Computed values

Within r2SCAN-L, Sn_Ta in Ta2Ti2C3 [P-1, triclinic] (1 out of 8) is found to have a density of states N(E) averaged over approximately E_F ± 0.4 eV of 0.351 states/eV per atom. Within DFT-r2SCAN, Ge_N (site 3 of 5) in In3Sc3Y2N8 [C2/m, monoclinic] (1 out of 16) is found to have a total spin magnetic moment of the cell of 1 μ_B and a maximum site-projected spin moment of 0.331 μ_B. Within SG4, the (010) surface of Pt3S2Se2Te2 [Cm] (5.8 Å film) (remark: doubtful) is found to have a work function Φ of 4.90 eV. Co3Ge2 [C2/m, monoclinic] was studied in DFT-PBEsol, where its density of states N(E) averaged over approximately E_F ± 0.4 eV equals 0.662 states/eV per atom. Within vdW-DF3-opt1, Pd2ScY [Fm-3m, cubic] (remark: doubtful: it includes the strain energy of another functional's geometry) is found to have a formation energy from the elements of -0.88 eV per atom. Within DFT-r2SCAN, Sn_Nb in Mo3Nb [P4/mmm, tetragonal] (1 out of 8) is found to have a cell length a of 4.512 Å, a c lattice constant of 3.187 Å, an average distance from the dopant site to its 8 nearest neighbors of 2.811 Å and a volumetric strain based on volume per atom of 0.442 %. Within PET-OMAD-S (machine-learned potential), AgZnCuY3 [I4/mmm, tetragonal] is found to have a formation energy from the elements of -0.31 eV per atom. Gd_Ba (10-fold site) in barium iridate [C2/c, monoclinic] (1 out of 6) was studied in DFT-r2SCAN, where its density of states N(E) averaged over approximately E_F ± 0.4 eV equals 0.457 states/eV per atom, its spin polarization near the Fermi level equals -31.15 %, its total spin magnetic moment of the cell equals 11.72 μ_B and its maximum site-projected spin moment equals 6.756 μ_B.